MnLa in No. 221 (double counting: fixed, bands: r2scan, kelvin: 600, wavelength: 5000) was studied in r2SCAN+DMFT at 600 K with a fixed double counting, paramagnetic, from the conductivity under 0.5 eV, where its effective plasma frequency ωp from the DMFT optical spectral weight below 0.5 eV equals 3.81 eV.